Simulation summary

the product complex of the gas-phase protolysis Ni(CH2CHCH2)Cp + CH3CH2OH → Ni(CH2CHCH2)(CH3CH2O) + CpH, singlet by ωB97X-D3(BJ) => length of the Ni–C bond that is cleaved in the reaction 2.17 Å, MBO(Ni–C) for the bond broken during the reaction 0.79, length of the H–O bond that is cleaved in the reaction 4.54 Å, MBO(H–O) for the bond broken during the reaction 0.00, nickel–oxygen distance for the bond that the reaction forms 1.82 Å, MBO(Ni–O) for the bond formed during the reaction 0.72
CoCl2 adsorbed on Si-terminated CoSi2(111) precovered with 6.3 I per nm², 1.12 nm² cell by r²SCAN+rVV10//rev-vdW-DF2 (remark: the same calculation in rev-vdW-DF2 missed its lab check on clean surfaces; the layer rearranges into a lower form than its reference) => adsorption energy ΔE$_{ads}$ (exothermic negative) -2.16 eV, shift in adsorption energy vs. the clean surface (positive if weaker) 0.83 eV
Al(CH$_3$)$_3$* ⟶ Al(CH$_3$)$_2$* + CH$_3$* on Al-terminated θ-CuAl$_2$(001) with an hfac areal density of 2.2 per nm², 1.83 nm² cell, hfac: hexafluoroacetylacetonate by RPBE//rev-vdW-DF2 (remark: this method puts whole depositions too far uphill; the layer rearranges into a lower form than its reference; the surface itself rearranges; the layer has a lower arrangement that the search missed; the search may have missed a lower arrangement of the layer) => reaction energy E$_{rxn}$, non-interacting separate adsorbates 0.21 eV
ruthenium thermal ALD on the Ru(0001) surface by alternating RuF5 and H2 pulses, doses: 10 Pa for 2 s then 100 Pa for 10 s, with 5 s purges by a mean-field microkinetic model on r²SCAN+rVV10//rev-vdW-DF2 (worse than guessing on published processes) (remark: this model missed its lab check; self-limited growth) => net number of Ru atoms deposited per unit area per cycle at 100 °C 1.6 atoms/nm², net number of Ru atoms deposited per unit area per cycle at 400 °C 0.78 atoms/nm²
amorphous In-Ga-Zn oxide (In:Ga:Zn = 1:4:1), O atom (bonded to 3 Ga; 2.60 Å from the defect) at interstitial H (charge -1; as H on metal; nearest metals Ga at 1.6 Å, Zn at 2.4 Å, Ga at 2.8 Å, Zn at 2.9 Å and Ga at 3.0 Å) by DFT (r2SCAN) (remark: not checked against measurements; a learned potential made the glass; usually not the lowest form at this charge; without the cell's charged background, about 0.2 eV higher per unit of positive charge; with the core hole its sign may differ) => O 1s BE shift (initial state only) vs. mean O BE of the defect-free film 0.02 eV, change in the atom's initial-state O 1s binding energy on introducing the defect -0.52 eV
(2×2)-O_fcc/Ir(111) at θ_O = 0.25, Cl atom (in Cl4Nb; bonded to Nb, and to Ir of the surface; Cl-Nb 2.82 Å, Cl-surface Ir 2.41 Å) of reacted NbCl5 (split into Cl4Nb (on Ir and O) and Cl (on Ir)), coverage 0.98 per nm² by RPBE ΔSCF on r²SCAN+rVV10 geometries (remark: its lab check passed, but had no case like this; other products may be lower) => Cl 2p3/2 BE (vs. E$_F$, one-point calibration to experiment) 197.55 eV
reaction of H$_3$O⁺(aq) with the SiO$_2$ model cluster SiF$_3$-OSiH$_3$ that hydrolyzes the Si–O bond, 1 further explicit water, etchant at 1 mol/L, associative path by ωB97M-V/C-PCM//B3LYP-D4 (remark: this method missed its lab check; with so few waters the separated reactants lie too high, so the etchant seems too reactive) => ΔG(separated reactants → reactant complex) at 25 °C 39.3 kJ mol⁻¹, ΔG‡(TS1) vs. separated reactants (Si–O formation, 25 °C) 87.8 kJ mol⁻¹, relative Gibbs energy of intermediate 1 (adduct, 25 °C, separated reactants = 0) 85.2 kJ mol⁻¹, Gibbs energy ΔG at 25 °C of transition state 2 (2 hydrogen transfers) referenced to infinitely separated reactants 107.7 kJ mol⁻¹, Gibbs free energy of the product complex relative to the separated reactants at 25 °C 63.2 kJ mol⁻¹
alpha-quartz SiO$_2$ (space group P3$_2$21, No. 154), Sn substituting for Si paired with P substituting for Si, charge 0, spin 1/2, about C1 symmetry, nucleus: O with 1 Si at 1.60 Å and 1 Sn at 2.02 Å, 2.02 Å from the atom with the most spin by DD-PBE0 on HSE06 geometries => ¹⁷O A$_{iso}$ -97.9 MHz, anisotropic ¹⁷O hyperfine coupling constant b (A∥ = a + 2b) -31.5 MHz, ¹⁷O nuclear quadrupole coupling e²Qq/h 4.08 MHz, net unpaired spin inside the atomic Voronoi polyhedron 0.180 electrons
oxidation of the Ge–Si bond in the SiGe cluster model GeH(OH)$_2$-SiH$_3$ by H$_2$SO$_5$ in aqueous solution, 3 further explicit waters, etchant at 1 mol/L, its parts already together, multistep oxidation by ωB97M-V/SMD//B3LYP-D4 (remark: this method missed its lab check; ωB97M-V's barriers for Ge and SiGe are far above those from measured etch rates) => activation free energy at 25 °C (largest rise from the reactants or any earlier minimum) 77.5 kJ mol⁻¹, log10 of the reaction rate per bond in 1/s from the Eyring equation at 25 °C with the preassociated etchant complex at 1 M -0.8
MoS2, recoiling Mo atom, 2H polytype, bonded to 6 S, 150-atom cell at 0 K, at r2SCAN+rVV10's lattice, kicked about 3° off [0001], 48° from pointing at a bonded neighbour, on a line that passes 0.2 Å from the S atom 4.7 Å ahead by r²SCAN molecular dynamics (remark: not checked against measurements) => displacement threshold energy E$_d$ for creating a stable defect of any kind 15.0 eV, E$_d$ (Frenkel defect, not necessarily of the primary knock-on atom) 15.0 eV
dimerized Si(100)-(2×1) slab with one Si–NH$_2$ and one Si–H bond per dimer (all Si–NH$_2$ on the same side of the row), band of the Mo-Cl stretch of Cl bonded to Mo (mixed with the wag of NH2 bonded to Si; motion of the slab's own bonds; 2 modes per cell) at the reacting site after the step N-H* + MoO2Cl2 → N-MoO2Cl* + HCl, 1.2 nm² cell by r²SCAN+rVV10 (remark: the product may have lower forms) => intensity-weighted mean harmonic frequency 424 cm⁻¹
reaction AlBr* → Al* + Br* on Al-terminated D023-ZrAl3(110) by harmonic transition-state theory on r²SCAN+rVV10//rev-vdW-DF2 (remark: the same calculation in rev-vdW-DF2 missed its lab check on barriers) => log10(k$_f$/s⁻¹) at 200 °C 8.6, log10(k$_f$/s⁻¹) at 300 °C 9.2, log10(k$_f$/s⁻¹) at 400 °C 9.7, log10 of the site-normalized backward rate constant in s⁻¹ at unit coverages, 300 °C 6.3, log₁₀ of the surface reaction probability per collision from the gas phase at 300 °C 0.0